OH⁻-mediated Al–P bond scission in the AlP model cluster Al(OH)2(H2O)-PH2 in water, hydrolysis reaction, 3 additional explicit waters, etchant concentration 1 mol/L | LC-ωPBE-D3(BJ)/SMD//B3LYP-D4 (remark: this method missed its lab check; the metal has fewer neighbors than in many solids, so may react far more easily than its film; the metal may hold too few waters; ωB97M-V's barriers on metals are below measured ones) | free energy of activation ΔG_act (25 °C, max. rise from reactants or any prior minimum): 38.7 kJ mol⁻¹ | log10 of the reaction rate per bond in 1/s from the Eyring equation at 25 °C with 1 M etchant: 6.0
the aqueous cleavage of the Ga-N bond of GaF2(H2O)-NHGa(OH)2(H2O) (a cluster model of GaN) by H2O2 (keeping its O-O bond), 3 further explicit waters, etchant at 1 mol/L, an alternative to the lowest path found, a path on which the metal first binds the new group | PBE0-D3(BJ)/SMD//B3LYP-D4 (remark: this method missed its lab check; the metal has fewer neighbors than in many solids, so may react far more easily than its film; the metal may hold too few waters; ωB97M-V's barriers on metals are below measured ones; forms with a further bridge, which can be much lower, were left out) | free energy of activation ΔG_act (25 °C, max. rise from reactants or any prior minimum): 69.6 kJ mol⁻¹
the aqueous cleavage of the Si-C bond of Si(OH)3-CH3 (a cluster model of a low-k organosilicate) by water, 4 further explicit waters, in pure water, direct path with no adduct | PBE0-D3(BJ)/SMD//B3LYP-D4 (remark: this method missed its lab check) | free energy of activation ΔG_act (25 °C, max. rise from reactants or any prior minimum): 196.3 kJ mol⁻¹ | common logarithm of the transition-state theory (TST) rate per bond per second in pure water at 25 °C: -21.6
aqueous-phase rupture of the Sn–O linkage by HF in a tin-oxo photoresist modeled as the cluster Sn(CH3)2(OH)-OSn(OH)2CH3, plus 3 explicit H2O, etchant conc. 1 M, route beginning with attachment of the incoming group to the metal | PBE0-D3(BJ)/SMD//B3LYP-D4 (remark: this method missed its lab check; the metal has fewer neighbors than in many solids, so may react far more easily than its film; the metal may hold too few waters; ωB97M-V's barriers on metals are below measured ones; forms with a further bridge, which can be much lower, were left out) | free energy of activation ΔG_act (25 °C, max. rise from reactants or any prior minimum): 30.0 kJ mol⁻¹ | log10 of the reaction rate per bond in 1/s from the Eyring equation at 25 °C with 1 M etchant: 7.5